Calculated properties

| Compound | Space group | System | Functional | Remark | Specific surface energy [J/m^2] |
|---|---|---|---|---|---|
| ordered Cd0.5Hg0.5Te (11-20) | P3m1, trigonal | film 4.6 angstroms in thickness | PET-OMat-S (machine-learned potential) | - | 0.1 |
| PbS (lead monosulfide) | P6_3mc, hexagonal | (10-10) surface plane, film 7.1 angstroms in thickness | PET-OMAD-S (machine-learned potential) | doubtful | 0.3 |
| B32 lithium aluminide (1 1 0) | - | film 6.7 angstroms in thickness | DFT (LDA) | doubtful: it includes the strain energy of another functional's geometry | 0.9 |
| ScTaRuFe (1 1 0) | P4mm, tetragonal | film 6.6 angstroms in thickness | SevenNet-l3i5 (machine-learned potential) | - | 1.7 |